## α-Al2O3 (R-3c), Ni on Al's site, net spin 2 μB at charge -1 and 1 μB at charge -2
r2SCAN + one-dimensional multiphonon theory with HSE06 coupling results
remark: from an extrapolated curve; other routes probably dominate; depends on where the coupling is taken; such values missed their lab check badly, and real capture can be far faster
direct multiphonon capture cross-section at 300 K (electron capture at charge -1): 5.1e-20 cm²

## 4H-CSi, Mg-on-Si substitution next to a P-on-C substitution, on the quasi-cubic site of C and the quasi-cubic site of Si, net spin 2 μB at charge +1 and 1 μB at charge 0
DD-r2SCAN + one-dimensional multiphonon theory with HSE06 coupling results
remark: the spin is unsure; from an extrapolated curve; such values missed their lab check badly, and real capture can be far faster
direct multiphonon capture cross-section at 300 K (hole capture at charge 0): 1e-14 cm²